With r²SCAN+U, we obtain for Ti3V5O16 [#8] a calculated E_g^dir of 0.72 eV. Calculations on Pb3SnTe4 [R-3m] with HSE06 yield a calculated E_g^dir of 0.90 eV and a calculated E_g^SOC of 0.13 eV. With r²SCAN+rVV10, we obtain for CsYSe2 [#166] a K_0 of 41 GPa. With r2SCAN, we obtain for MnRhAs(11-21) surface [#189] an E_surf of 1.05 J/m^2. Calculations on Ca2Au9Zn3 [#15] with r2SCAN yield a K_0 of 99 GPa. With r2SCAN, we obtain for a V_Ga (q = 0) center in NaPt4Ga2 [#136] a net magnetic moment of the vacancy supercell relative to the pristine supercell of 0.00 μ_B. Calculations on Sc2Hf3N4 [#12] with r2SCAN yield a ρ of 9.80 g cm⁻³, an energy above the lowest-energy combination of other phases of 71 meV/atom, an atomization energy per atom of 6.97 eV per atom and a D(E_F) of 0.31 per eV per atom. Calculations on MgGa2SnN4 [#82] with r2SCAN yield a shear modulus of 85 GPa and an elastic modulus of 218 GPa. Calculations on HfS3 [#11] with r²SCAN+D4 yield a volume of 20.7 Å³/atom. Calculations on Lu3SiC [#63] with r2SCAN (remark: the magnetic order is undecided) yield a net spin moment of 0.00 Bohr magnetons per atom. Calculations on Y4In2O9 [P21/c] with r2SCAN yield a net spin moment of 0.00 Bohr magnetons per atom. Calculations on BaTi2O5 [#64] with r2SCAN yield a ρ of 4.93 g cm⁻³, an energy above the lowest-energy combination of other phases of 54 meV/atom and an atomization energy per atom of 6.54 eV per atom. Experiment gives BaTi2O5 (monoclinic, C2) a density of 5.2 g/cm³ (single crystal). With r2SCAN, we obtain for L10 FeNi [P4/mmm] an energy cost of the most favourable interchange of two atoms of different species of 0.51 eV. Calculations on Zr4TaAl3(001) surface [#140] with PBEsol yield an E_vac − E_F of 3.95 eV. Calculations on scheelite-type ZrGeO4 with r²SCAN+rVV10, with faces that a learned potential relaxed and DFT didn't yield a formation energy of a 5 nm nanoparticle from MLIP-relaxed slabs (no DFT relaxation) of -2.738 eV per atom. With PBEsol, we obtain for A15 Mo3Si(110) surface [#223] an E_vac − E_F of 4.64 eV. With r2SCAN, we obtain for Pt4Cu3Sn(114) surface [#139] a r2SCAN-calculated hydrogen adsorption energy ΔE_H of -0.62 eV. With RPBE, we obtain for CaRhIn4 [Pmma] (remark: +3.16 eV on another face) a C adsorption energy (RPBE) of 3.50 eV. Calculations on RaNb8O14 [#55] with r2SCAN yield an E_form of -2.76 eV per atom. Calculations on orthorhombic ZnSiN2 [#33] with r²SCAN+rVV10 (remark: no self-trapped carrier was found) yield a hole self-trapping energy of 0.00 eV. Calculations on a P_S center in Sc2S3 [#70] with the study of a defect (r²SCAN, against HSE06's band edges) yield a defect formation energy (DFE) with E_F at the center of the band gap, under defect-favoring growth conditions of 1.50 eV. Calculations on PdZnIn [#62] with r2SCAN yield a ρ of 9.34 g cm⁻³, an energy above the lowest-energy combination of other phases of 50 meV/atom, an atomization energy per atom of 3.08 eV per atom and a D(E_F) of 0.28 per eV per atom. Calculations on Sc2BiS [#166] with r2SCAN yield a calculated VBM–CBM gap of 0.00 eV. With r2SCAN, we obtain for KNi4Sb2 [#166] a net spin moment of 0.00 Bohr magnetons per atom.